intermetallic MoNiCu2 [P4mm] / hybrid DFT (HSE06) / heat of formation: 0.16 eV per atom
Hf4LiCu [Cmmm] / DFT (LDA) (remark: doubtful: it includes the strain energy of another functional's geometry) / heat of formation: 0.01 eV per atom
AlInPBi [Pmm2] / PET-MAD-S 1.6 (machine-learned potential) / heat of formation: -0.19 eV per atom
BaZn2Si2 (barium zinc silicide) [P-3m1] / SCAN+rVV10 (remark: doubtful: it includes the strain energy of another functional's geometry) / heat of formation: -0.06 eV per atom
Ca3S2Se [P-3m1] / DFT (LDA) (remark: doubtful: it includes the strain energy of another functional's geometry) / heat of formation: -2.39 eV per atom
Ti2V2Pt [I4/mmm] / hybrid DFT (HSE06) / heat of formation: -0.50 eV per atom
Al5NAs4 [Imm2] / DFT-PBEsol / heat of formation: -0.48 eV per atom
Sc2TiGeC [P4/mmm] / DFT (r2SCAN) / heat of formation: -0.79 eV per atom
Ga7P3As3Sb [R3m] / OFR2 (remark: doubtful: it includes the strain energy of another functional's geometry) / heat of formation: -0.36 eV per atom
BiAsO4 [I41/a] / r2SCAN+rVV10 / heat of formation: -1.55 eV per atom [observed: BiAsO4 (phase not stated): formation enthalpy = -795.21 kJ/mol (298.15 K)]
Mn2Fe4Al3In3 [I4/mmm] / DFT (r2SCAN) (remark: doubtful: it relaxed to a cell whose proportions differ from the given one's by over 8%) / heat of formation: 0.04 eV per atom
MgZn3Hg2S5Se [Cm] / WC (remark: doubtful: it includes the strain energy of another functional's geometry) / heat of formation: -0.66 eV per atom
Sc4PS3 [Pm-3m] / LAK (remark: doubtful: it includes the strain energy of another functional's geometry) / heat of formation: -1.95 eV per atom
MgNi2In [P4/mmm] / SOGGA / heat of formation: -0.18 eV per atom
La2InGaO6 (lanthanum indium gallium oxide) [R-3] / hybrid DFT (HSE06) / heat of formation: -2.66 eV per atom
SrAuO2 (strontium gold oxide) [C2/m] / PBEsol+D3 / heat of formation: -1.73 eV per atom
CaCu2SiS4 [I-42m] / rSCAN (remark: doubtful: it includes the strain energy of another functional's geometry) / heat of formation: -1.01 eV per atom
Pb2ZnO2I2 [C2/m] / DFT (LDA) / heat of formation: -1.22 eV per atom
In2Ga2S2TeSe [Pm] / DFT (LDA) / heat of formation: -0.46 eV per atom
Bi2Te2O7 [C2/m] / hybrid DFT (HSE06) / heat of formation: -1.04 eV per atom
Au3VTe4 [P-43m] / DFT (LDA) / heat of formation: -0.10 eV per atom
Au2GeTe3 [Imm2] / PET-OMat-S (machine-learned potential) / heat of formation: -0.07 eV per atom
SrZn2F6 (strontium zinc fluoride) [C2/m] / DFT-PBEsol / heat of formation: -2.83 eV per atom
Cs4K2Rb2SeS3 [Fmm2] / DFT (r2SCAN) / heat of formation: -1.23 eV per atom